crystal & case & functional & remark & result \\
\hline
reaction Ti(CH3C(CH2)CH3)CpCl2* → TiCpCl2* + CH3C(CH2)CH3* on Al-terminated Al3Ti(110) & - & harmonic transition-state theory on r2SCAN+rVV10//rev-vdW-DF2 & the same calculation in rev-vdW-DF2 missed its lab check on barriers; the barrier may be far too high, as the path may not begin at the reactant's lowest pose & log10 k_f(200 °C) in s⁻¹ 11.3; log10 k_f(300 °C) in s⁻¹ 11.9; log10 k_f(400 °C) in s⁻¹ 12.3 \\
bare NiSi(010), in the setting Pnma, whose b is the shortest axis & O atom (bonded to C, and to Si of the surface) of intact adsorbed COS, coverage 0.89 per nm² & r2SCAN on r2SCAN+rVV10 geometries & the thin slab distorts; the surface is metastable, as it has a lower form & ground-state Bader charge of O -1.34 e; Q_Bader of O (final state, incl. core-hole charge) -0.84 e; Bader electrons gained by the adsorbate upon core-hole creation (overestimates the charge transfer) 0.76 \\
a-InZnO (In:Zn = 1:1) & O atom (neighbours Zn at 1.96 Å (which has 4 O), In at 2.08 Å (6 O), In at 2.17 Å (5 O), Zn at 2.31 Å (5 O); 2.68 Å from the defect) at an O vacancy (charge 0; the missing O was bonded to 2 In and 1 Zn; nearest metals In at 1.7 Å, Zn at 1.7 Å, In at 1.8 Å, Zn at 3.4 Å and Zn at 3.5 Å) & LAK on r2SCAN geometries & such values missed their lab check; a learned potential made the glass; the sign means little, as η is near 1 & C_Q (e²qQ/h) of ¹⁷O -2.76 MHz; asymmetry parameter η of the electric field gradient tensor 0.81 \\
adsorbate-free TiN(100) & ordered monolayer of the thiol C8H18S (R-SH → RS* + ½ H2, R = octyl), grafting density 4.48 molecules/nm², 2 per simulation cell & BEEF-vdW on rev-vdW-DF2 geometries & not checked against measurements & energy change per molecule on reaction of the gas with the uncoated surface (negative if energy is released) -1.35 eV; work function of the bare surface 3.14 eV \\